* TiMnO3-I: HSE06, on the structure from r2SCAN+U electronic permittivity in HSE06 5.06